We ran r2SCAN + T-matrix and Boltzmann transport on Nb on Ga's site in ZnInGaO4 (space group R3m) (ordered model, charge +2, no free-carrier scattering, 1e20 defects/cm³, 300 K, relaxation-time approximation) (remark: this method missed its lab check on dopants that give free carriers; the defect's scattering is probably a little low; the real, disordered material conducts heat much less well) and found that its phonon frequency at 50% thermal conductivity accumulation is 1.6 THz and its MFP below which phonons contribute 50% of the lattice thermal conductivity is 230 nm. We ran PBEsol (partly with r2SCAN force constants) + T-matrix and Boltzmann transport on Ti_Al in zinc-blende AlP (space group F-43m) (q = +1, defect density 1×10²⁰ cm⁻³, RTA at 300 K, without phonon-carrier scattering) (remark: the same calculation in r2SCAN missed its lab check on dopants that give free carriers; the defect's scattering is probably a little low) and found that its phonon frequency at 50% thermal conductivity accumulation is 2.1 THz and its MFP below which phonons contribute 50% of the lattice thermal conductivity is 260 nm.